First-principles data

| formula | symmetry | system | theory | remark | result | experimental value |
|---|---|---|---|---|---|---|
| Y2MnAsO8 | I-4m2 | - | optPBE-vdW | - | total magnetic moment per atom 0.17 μ_B/atom | - |
| La4AlIn3O4 | I4mm | - | MACE-MPA-0 (machine-learned potential) | - | ΔE_f -2.16 eV atom⁻¹ | - |
| theta-Al2O3 | C2/m | Ge substituting for Al (4-fold site), 1 in 24 | evGW0@r²SCAN | - | calculated largest spacing between adjacent energy levels near the Fermi level 3.786 eV; calculated ε(lowest unoccupied) − ε(highest occupied) 2.754 eV | undoped Al2O3 (θ, C2/m): band gap 7.4 eV |
| YAu2In | P63/mmc | (10-10)-oriented surface, 12.2 Å thick film | DFT (LDA) | doubtful | density of electronic states g(E) within roughly 0.2 eV on either side of the Fermi level 0.556 states/eV per atom | - |
| orthorhombic Ba2In2O5 | - | Tl_In defect (4-fold site), substituted fraction x = 1/8 | DFT-HSE06 | doubtful: it includes the strain energy of another functional's geometry | ΔE_sub 2.27 eV | - |
| YScRuAg | P4mm | neutral Y interstitial, 32-atom cell | DFT-r2SCAN | - | largest displacement magnitude among host-lattice atoms 0.729 angstrom | - |
| stannite Ag2ZnSnS4 | - | Ti_Sn defect, substituted fraction x = 1/4 | PBE0 | - | calculated largest spacing between adjacent energy levels near the Fermi level 2.428 eV; calculated ε(lowest unoccupied) − ε(highest occupied) 2.428 eV | - |
| BaH5O3Br | P4/nmm | S_Br defect, substituted fraction x = 1/4 | vdW-DF2 | - | net magnetic moment of the simulation cell (spin only) 1 Bohr magnetons; maximum local spin moment 0.814 Bohr magnetons | - |
| L12 TiIr3 | Pm-3m | - | SG4 | - | density of electronic states g(E) within roughly 0.4 eV on either side of the Fermi level 0.714 states/eV per atom | - |
| HfTi3Ga2 | Pmc21 | - | PET-OMAD-S (machine-learned potential) | - | lowest zone-centre optic mode frequency (negative when imaginary) 84.44 cm^-1 | - |
| Ta4Mo | - | (100) film, t_film ≈ 11 Å, surface ∥ parent {210}_cubic, outermost Ta → Nb | HISS | - | work function φ 3.95 eV | - |
| Hf2Ta4C5 | C2/m | - | DFT-r2SCAN | - | density of electronic states g(E) within roughly 0.4 eV on either side of the Fermi level 0.295 states/eV per atom | - |
| Sr2LuBiO6 | C2/m | Lu_Sr[0] defect, supercell of 30 atoms | vdW-DF-cx | doubtful: the moment doesn't fit the electron count, so bands are partly filled on this k-mesh | calculated largest spacing between adjacent energy levels near the Fermi level 2.381 eV; calculated ε(lowest unoccupied) − ε(highest occupied) 0.000 eV | - |
| SrCo2GeN | Cmcm | (100) surface, 3.9 Å film | r²SCAN+rVV10 | - | density of electronic states g(E) within roughly 0.2 eV on either side of the Fermi level 0.776 states/eV per atom | - |
| ZrNb2CrC4 | R3m | - | DFT-PBEsol | - | density of electronic states g(E) within roughly 0.2 eV on either side of the Fermi level 0.468 states/eV per atom; spin polarisation in the vicinity of the Fermi level 25.07 %; Hill shear modulus 184.1 GPa; modulus of elasticity (Hill average) 453.3 GPa; stiffness matrix element C11 507.9 GPa; stiffness matrix element C12 156.5 GPa | - |
| MnFe2Ni | P3m1 | (11-20)-oriented surface, 7.3 Å thick film | DFT-PBEsol | doubtful | density of electronic states g(E) within roughly 0.2 eV on either side of the Fermi level 1.303 states/eV per atom; spin polarisation in the vicinity of the Fermi level -6.52 %; maximum local spin moment 3.316 Bohr magnetons | - |
| WMnFeAl | F-43m | - | DFT-HSE06 | doubtful | calculated minimum direct energy gap 0.524 eV | - |
| NbMoAl2 | P4mm | - | HISS | - | Debye temperature from elastic wave velocities 426.5 K | - |
| Ca2Ti2SnO8 | C2/m | (110) surface, 10.5 Å film | DFT-HSE06 | - | calculated band gap 4.86 eV | - |
| MnPt8 | I4/mmm | Mn_Pt[0] defect (next to 2 Mn and 10 Pt), supercell of 27 atoms | r²SCAN+rVV10 | doubtful | net magnetic moment of the simulation cell (spin only) 19.64 Bohr magnetons | - |
| Cd5HgS4Se2 | P3m1 | Se_i[0] defect, supercell of 36 atoms | DFT-HSE06 | - | calculated largest spacing between adjacent energy levels near the Fermi level 1.052 eV; calculated ε(lowest unoccupied) − ε(highest occupied) 1.052 eV | - |
| TiTaV2Ge2 | P4mm | - | DFT (LDA) | - | density of electronic states g(E) within roughly 0.4 eV on either side of the Fermi level 0.548 states/eV per atom | - |
| VS2N3Cl2 | P-1 | Vac_N[0] defect (next to 2 S), 32-atom cell, μ_i = μ_i(pure element) | SCAN+rVV10 | doubtful: it includes the strain energy of another functional's geometry | formation enthalpy -0.15 eV | - |
| Sr2FeGa3 | P63/mmc | Ni substituting for Fe, 1 in 6 | SevenNet-0 (machine-learned potential) | not the ground state | ΔE_sub -0.84 eV | - |
| LuPtAl | Pnma | Hf_Lu defect, substituted fraction x = 1/8 | TM | - | density of electronic states g(E) within roughly 0.4 eV on either side of the Fermi level 0.495 states/eV per atom | - |
| NaCdSbS3 | C2/c | - | DFT-HSE06 | - | calculated largest spacing between adjacent energy levels near the Fermi level 2.457 eV; calculated ε(lowest unoccupied) − ε(highest occupied) 2.457 eV | - |
| MgZnSiO4 | C2/m | In_Si defect, substituted fraction x = 1/4 | r²SCAN+D3(BJ) | - | net magnetic moment of the simulation cell (spin only) 1 Bohr magnetons; maximum local spin moment 0.272 Bohr magnetons | - |
| W7Cr6 | R-3m | - | DFT-r2SCAN | - | unit cell dimension a 4.831 angstrom; unit cell dimension c 26.88 angstrom; volumetric mass density 14.66 g/cm^3; ⟨d_NN⟩ 2.527 angstrom; shortest interatomic contact 2.370 angstrom | - |
| InGa2BAs4 | R3m | Zn substituting for In, 1 in 4 | AM05 | - | density of electronic states g(E) within roughly 0.4 eV on either side of the Fermi level 0.105 states/eV per atom | - |
| Ti2Ag | I4/mmm | Pt_Ti defect, substituted fraction x = 1/18 | DFT-HSE06 | - | density of electronic states g(E) within roughly 0.4 eV on either side of the Fermi level 0.523 states/eV per atom | - |
| ordered Cd0.8Zn0.2Te | I-4 | - | DFT-r2SCAN | - | unit cell dimension a 10.22 angstrom; unit cell dimension c 6.472 angstrom | - |
| GeP | - | O_P defect in a sheet, substituted fraction x = 1/18 | DFT-r2SCAN | doubtful | net magnetic moment of the simulation cell (spin only) 0.500 Bohr magnetons; maximum local spin moment 0.039 Bohr magnetons | - |